TiCu in P4/mmm, on the lattice of TiGa
functional: DFT (r2SCAN)
magnetic moment: 0.5 μ_B/atom

perovskite potassium vanadium trifluoride in Pm-3m, cubic
functional: PBEsol+U
remark: not the ground state
magnetic moment: 0.6 μ_B/atom

vanadium diantimonide in I4/mcm, tetragonal, cell parameters taken from TiSb2
functional: PW91
magnetic moment: 0.0 μ_B/atom

TiNiGe in F-43m, cubic, cell parameters taken from TiNiSn
functional: DFT-PBEsol
magnetic moment: 0.0 μ_B/atom

Ti3Ni2 in P-3m1, trigonal
functional: DFT (r2SCAN)
magnetic moment: 0.5 μ_B/atom

CoNi3Al4 in Im-3m, cubic
functional: DFT-PBE
magnetic moment: 0.1 μ_B/atom

TiTaCu2 in P4/mmm, tetragonal
functional: DFT-PBE
magnetic moment: 0.1 μ_B/atom

CoAl in P213, on the lattice of PtAl
functional: DFT (r2SCAN)
magnetic moment: 0.5 μ_B/atom

MoAg2 in Immm, orthorhombic
functional: DFT (r2SCAN)
magnetic moment: 0.3 μ_B/atom

FeAg3 in Pm-3m, cubic
functional: AM05
remark: not the ground state
magnetic moment: 0.8 μ_B/atom

TiIn2 in P4/mmm, tetragonal
functional: DFT (LDA)
magnetic moment: 0.1 μ_B/atom

NbCo2Al in P4/mmm, tetragonal, cell parameters taken from NbRu2Al
functional: DFT (LDA)
magnetic moment: 0.4 μ_B/atom
experiment: unstrained NbCo2Al (Fm-3m): saturation moment per atom 0.338 μB (at 4.2 or 5 K)

MoAu3 in Fm-3m, cubic
functional: DFT (LDA)
remark: not the ground state
magnetic moment: 0.1 μ_B/atom

MoIrCo2 in P4/mmm, tetragonal, cell parameters taken from TaIrCo2
functional: DFT (r2SCAN)
magnetic moment: 0.4 μ_B/atom

titanium difluoride in Fm-3m, cubic
functional: DFT-PBEsol
magnetic moment: 0.7 μ_B/atom

NiRuCu2 in I4/mmm, tetragonal
functional: PW91
magnetic moment: 0.5 μ_B/atom

CsVBr3 in P63/mmc, hexagonal
functional: r²SCAN+rVV10
magnetic moment: 0.6 μ_B/atom

dicobalt phosphide in Fm-3m, cubic, cell parameters taken from Ir2P
functional: DFT-PBEsol
magnetic moment: 0.0 μ_B/atom

NiWMoAl in F-43m, on the lattice of TiWMoAl
functional: DFT-PBE
magnetic moment: 0.0 μ_B/atom

NiGa in Pm-3m, cubic, cell parameters taken from RuGa
functional: DFT (r2SCAN)
magnetic moment: 0.0 μ_B/atom

TiRuCN in P4/mmm, tetragonal
functional: DFT (LDA)
magnetic moment: 0.0 μ_B/atom

NiCu3 in Pm-3m, cubic, cell parameters taken from PtCu3
functional: DFT (r2SCAN)
magnetic moment: 0.0 μ_B/atom

AgNi in P-3m1
functional: DFT-PBEsol
remark: doubtful
magnetic moment: 0.3 μ_B/atom

NiAgRh2 in I4/mmm, tetragonal
functional: DFT-PBE
magnetic moment: 0.4 μ_B/atom

NiMo in Pm-3m, on the lattice of WMo
functional: DFT (r2SCAN)
magnetic moment: 0.6 μ_B/atom

Ni3O in P6322, hexagonal
functional: DFT-PBEsol
magnetic moment: 0.2 μ_B/atom

Ti2AgAl in I4/mmm
functional: DFT-PBE
magnetic moment: 0.3 μ_B/atom

Ti3BPb in Pm-3m, cubic, cell parameters taken from Sc3BPb
functional: LDA (VWN)
magnetic moment: 0.0 μ_B/atom

NiCu2Pt in F-43m, cubic
functional: DFT (r2SCAN)
magnetic moment: 0.2 μ_B/atom

Ru3Al in Fm-3m, cubic, cell parameters taken from Cu3Al
functional: DFT-PBE
magnetic moment: 0.2 μ_B/atom

ZrRuN in P4/nmm, tetragonal
functional: DFT-PBE
magnetic moment: 0.2 μ_B/atom

Zr3V in Fm-3m, cubic
functional: DFT (r2SCAN)
magnetic moment: 0.3 μ_B/atom